Calculated properties

CsAgZnS<sub>2</sub> (Cmme, No. 67) was studied in r2SCAN+rVV10, where its magnitude of C<sub>Q</sub>(S) equals 4.98 MHz and its highest nuclear quadrupole resonance frequency of sulfur equals 2.49 MHz.
Within DFT-r2SCAN, BaPt<sub>2</sub>Ga<sub>3</sub> (Cmcm, No. 63) is found to have an unscreened plasma frequency of 3.38 eV, an rms Fermi velocity ⟨v_F²⟩^(1/2) of 4.78 ×10⁵ m/s, a ρλ of 22.7 ×10⁻¹⁶ Ω m², a lowest free-carrier plasma energy of 3.31 eV, a ħω_p (max) of 3.47 eV and a ρλ product along the best axis of 19.6 ×10⁻¹⁶ Ω m².
C14H12Br2CoO6 (C2/c) was studied in r2SCAN+rVV10, where its energy above the ground-state hull equals 250 meV atom⁻¹, its cohesive energy E<sub>c</sub> equals 4.96 eV atom⁻¹ and its ρ equals 2.19 g/cc.
Cs<sub>2</sub>NaTlI<sub>4</sub> (P2/m, No. 10) was studied in r2SCAN + spin-orbit coupling, where its spin splitting of the valence band equals 0.00 meV, its linear-in-k valence-band spin-splitting parameter equals 0.00 eV Å, its spin-splitting energy ΔE (CB) equals 0.00 meV and its k-linear conduction-band spin-splitting coefficient equals 0.00 eV Å.